crystal & symmetry & case & theory & remark & result \\
\hline
beta-trisilicon tetranitride & P63/m & substitutional arsenic on the nitrogen site (As(N)), N site with 3 Si ligands, mean bond length 1.74 Å, net spin moment 0 μB when the charge is -2 and 1 μB when it is -3 & HISS & it has rearranged away from the named sites; one charge is never the lowest (negative U); such barriers missed their lab check, and real ones can be far lower & height of the crossing point above the initial-state minimum in the configuration coordinate diagram, electron capture at q = -2 0.11 eV; nonradiative electron capture barrier in the Marcus approximation, charge state -2 before capture 0.09 eV \\
HfO2 & Pca21 & vacancy of O, on the O site with 4 Hf neighbours at a mean 2.18 Å, net spin 0 μB at charge 0 and 1 μB at charge -1 & DFT (r2SCAN) & from an extrapolated curve; such barriers missed their lab check, and real ones can be far lower & height of the crossing point above the initial-state minimum in the configuration coordinate diagram, electron capture at q = 0 0.02 eV; nonradiative electron capture barrier in the Marcus approximation, charge state 0 before capture 0.03 eV \\
diamond cubic elemental silicon & - & germanium–vacancy defect pair (Ge(Si)–V(Si)), total spin moment of 1 μB in the +1 charge state and 0 μB in the 0 charge state & HISS & the spin is unsure; a lower electronic state was found; the carrier changes its orbital on the way; from an extrapolated curve; such barriers missed their lab check, and real ones can be far lower & height of the crossing point above the initial-state minimum in the configuration coordinate diagram, electron capture at q = +1 0.04 eV; nonradiative electron capture barrier in the Marcus approximation, charge state +1 before capture 0.03 eV; classical hole capture barrier at charge 0 from the configuration coordinate diagram 0.00 eV; Marcus-theory energy barrier to hole capture, initial charge 0 0.00 eV \\
wurtzite GaN & P63mc & Os on Ga's site, net spin 0 μB at charge +1 and 1 μB at charge 0 & DFT (r2SCAN) & one charge would lose its carrier to a band; such barriers missed their lab check, and real ones can be far lower & height of the crossing point above the initial-state minimum in the configuration coordinate diagram, electron capture at q = +1 0.15 eV; classical hole capture barrier at charge 0 from the configuration coordinate diagram 1.32 eV \\
4H-carborundum & - & substitutional rhodium on the silicon site (Rh(Si)), hexagonal Si site, spin moment 2 μB in charge state -1 and 3 μB in charge state -2 & hybrid DFT (HSE06) & such barriers missed their lab check, and real ones can be far lower & height of the crossing point above the initial-state minimum in the configuration coordinate diagram, electron capture at q = -1 0.03 eV; nonradiative electron capture barrier in the Marcus approximation, charge state -1 before capture 0.03 eV \\